DFT results

La<sub>4</sub>AgGa<sub>2</sub> (space group R-3m, rhombohedral) by r2SCAN → colour CIELAB (L*) 78, colour CIELAB (a*) 2, colour CIELAB (b*) -5, colour CIELAB (C*) 5
Y<sub>2</sub>FePdC (space group P4/mmm, tetragonal) by r2SCAN → colour CIELAB (L*) 75, colour CIELAB (a*) -2, colour CIELAB (b*) 7, colour CIELAB (C*) 7